Calculations on Ag$_2$CdGeSe$_3$Te in #8 (-0.5% uniaxial strain along [100]) with PBEsol yield a ΔE vs. the undeformed cell of 0.119 meV/atom and an applied uniaxial stress (σ > 0 for tension) of -0.223 GPa.
With PET-OMat-S (machine-learned potential), we obtain for W$_5$Mo$_7$ intermetallic in #10 (+2% biaxial strain in the (001) plane, other dimensions held) a ΔE vs. the undeformed cell of 23.12 meV/atom and a mean in-plane normal stress in the tension-positive convention of 11.08 GPa.
With PBEsol, we obtain for Al$_2$S$_2$Se$_3$ in #8 (+1% uniaxial strain along [010]) a ΔE vs. the undeformed cell of 0.619 meV/atom and an applied uniaxial stress (σ > 0 for tension) of 1.024 GPa.
Calculations on RuO2 in P42/mnm (+2.25% shear strain between [100] and [001]) with GFN1-xTB (tight binding) yield a ΔE vs. the undeformed cell of 1.227 meV/atom and a shear stress τ of 1.642 GPa.
Calculations on MoO3-II in P21/m (-1% biaxial strain in the (001) plane) with LDA yield a ΔE vs. the undeformed cell of 2.504 meV/atom and a mean in-plane normal stress in the tension-positive convention of -3.385 GPa.
Calculations on S$_3$Se$_5$W$_4$ in #8 (-0.75% uniaxial strain along [010]) with rev-vdW-DF2 yield a ΔE vs. the undeformed cell of 0.737 meV/atom and an applied uniaxial stress (σ > 0 for tension) of -1.534 GPa.
Calculations on BP in #194 (+1.5% biaxial strain in the (0001) plane, other dimensions held) with GFN1-xTB (tight binding) yield a ΔE vs. the undeformed cell of 12.10 meV/atom and a mean in-plane normal stress in the tension-positive convention of 7.286 GPa.
With PET-MAD-S 1.6 (machine-learned potential), we obtain for RuCu$_3$Al$_3$ intermetallic in #160 (+1% uniaxial strain along [11-20]) a ΔE vs. the undeformed cell of 0.463 meV/atom and an applied uniaxial stress (σ > 0 for tension) of 1.099 GPa.
Calculations on iron nickel sulfide (FeNi$_3$S$_4$) in #215 (+2% biaxial strain in the (001) plane) with PBEsol yield a ΔE vs. the undeformed cell of 4.374 meV/atom and a mean in-plane normal stress in the tension-positive convention of 2.338 GPa.
With r2SCAN, we obtain for GeSi$_3$Sn$_4$ in #156 (+0.75% biaxial strain in the (0001) plane) a ΔE vs. the undeformed cell of 1.329 meV/atom and a mean in-plane normal stress in the tension-positive convention of 1.091 GPa.
Calculations on Ba2HfOS3 in Immm (+1% biaxial strain in the (001) plane) with r2SCAN yield a ΔE vs. the undeformed cell of 2.712 meV/atom and a mean in-plane normal stress in the tension-positive convention of 1.890 GPa.
With MACE-MPA-0 (machine-learned potential), we obtain for CrAl$_3$ intermetallic in #139 (+2% uniaxial strain along [001]) (remark: not the ground state) a ΔE vs. the undeformed cell of 2.297 meV/atom and an applied uniaxial stress (σ > 0 for tension) of 2.550 GPa.
Calculations on Pb$_7$SSe$_5$Te in #160 (+1.5% uniaxial strain along [0001]) with GFN1-xTB (tight binding) yield a ΔE vs. the undeformed cell of 0.556 meV/atom and an applied uniaxial stress (σ > 0 for tension) of 0.458 GPa.
With MACE-MPA-0 (machine-learned potential), we obtain for O$_8$SbTi$_3$Zn$_2$ in #166 (+1% biaxial strain in the (10-10) plane) a ΔE vs. the undeformed cell of 1.319 meV/atom and a mean in-plane normal stress in the tension-positive convention of 1.755 GPa.
With SevenNet-l3i5 (machine-learned potential), we obtain for beryllium manganese telluride (BeMn$_3$Te$_4$) in #115 (+2.25% uniaxial strain along [110], other dimensions held) a ΔE vs. the undeformed cell of 2.407 meV/atom and an applied uniaxial stress (σ > 0 for tension) of 1.146 GPa.
Calculations on C$_2$CuN$_3$ in #62 (+1% biaxial strain in the (001) plane) with PBEsol yield a ΔE vs. the undeformed cell of -0.074 meV/atom and a mean in-plane normal stress in the tension-positive convention of 0.244 GPa.